- Sc3Ir2In3 (P-62m), (10-10) surface, 19.2 Å film: HISS calculated energy band gap 0.00 eV
- orthorhombic CsRb3Ge2Cl6Br2 (Amm2): DFT-LDA calculated energy band gap 1.55 eV
- (010) monoclinic AgCdInS3 surface (Cm), 6.1 Å film: HISS calculated energy band gap 2.66 eV
- (110) monoclinic Ir2CoGe4 surface (C2/m), 9.8 Å film: HISS+SOC calculated energy band gap 0.00 eV
- (110) monoclinic HgPb2Br4 surface (C2/m), 8.4 Å film: r2SCAN meta-GGA calculated energy band gap 3.00 eV
- (110) tetragonal B4CO4 surface (I-4), 12.1 Å film: GW (G0W0 from r2SCAN) calculated energy band gap 7.12 eV
- KFeS3 (R-3m): WC calculated energy band gap 0.00 eV
- (100) orthorhombic PbHg4Se5 surface (Imm2), 8.8 Å film: HSE06 hybrid DFT calculated energy band gap 1.54 eV
- (100) monoclinic Fe3Ir8 surface (C2/m), 8.1 Å film: HISS calculated energy band gap 0.00 eV
- (100) tetragonal In2AlPSb2 surface (I-4m2), 8.8 Å film: HISS+SOC calculated energy band gap 1.49 eV
- (10-11) rhombohedral Li4CaSb2 surface (R-3m), 7.9 Å film: r2SCAN meta-GGA calculated energy band gap 1.07 eV
- (11-20) rhombohedral TlAsTe2 surface (R3m), 10.4 Å film: HSE06 hybrid DFT calculated energy band gap 1.34 eV; vs measured: bulk TlAsTe2 (amorphous): optical gap = 0.62 eV (300 K)
- LaCuAl3 (Fmm2): HSE06 hybrid DFT calculated energy band gap 0.00 eV
- tetragonal Ta3WRu2 (P4/mmm): HSE06 hybrid DFT calculated energy band gap 0.00 eV
- CoNiB (Fdd2), (010) surface, 6.9 Å film: HSE06 hybrid DFT calculated energy band gap 0.00 eV
- (100) tetragonal YMnFeGe2 surface (I-4m2), 7.8 Å film: r2SCAN+rVV10 calculated energy band gap 0.00 eV